DFT results

BiAg2O3 (No. 34); r²SCAN; highest polar longitudinal frequency 516 cm-1
Al7FeBi4O18 (No. 3); r2SCAN+U and HSE06; highest polar longitudinal frequency 952 cm-1
Ag6SeSF2 (No. 1); r²SCAN; highest polar longitudinal frequency 303 cm-1
EuPSe3 (No. 14); r2SCAN+rVV10 and HSE06; highest polar longitudinal frequency 468 cm-1
Ca5NbN5 (Cm); r²SCAN; highest polar longitudinal frequency 821 cm-1
Sn2OF2 (No. 12); r2SCAN and r2SCAN+rVV10; highest polar longitudinal frequency 639 cm-1
Ni2Hg2OF6 (No. 227); r2SCAN+U and HSE06; highest polar longitudinal frequency 511 cm-1
Ag4P2S7 (No. 15); r²SCAN; highest polar longitudinal frequency 591 cm-1
ZnMg2SeS2 (No. 36); r²SCAN; highest polar longitudinal frequency 402 cm-1
CaCo3C4O12 (No. 1); r2SCAN+U and HSE06; highest polar longitudinal frequency 1607 cm-1
RbCr(C2O4)2·2H2O (No. 12); r2SCAN+U and HSE06; highest polar longitudinal frequency 3304 cm-1
orthorhombic SiP2 (No. 62); r2SCAN and r2SCAN+rVV10; highest polar longitudinal frequency 544 cm-1
K2GeF6 (P-3m1); r²SCAN; highest polar longitudinal frequency 646 cm-1
TiHfBa2N4 (No. 99); r²SCAN; highest polar longitudinal frequency 825 cm-1
Cd4TeSe3 (No. 160); r2SCAN and r2SCAN+rVV10; highest polar longitudinal frequency 201 cm-1
Y6Al2SiS14 (P3); r²SCAN; highest polar longitudinal frequency 551 cm-1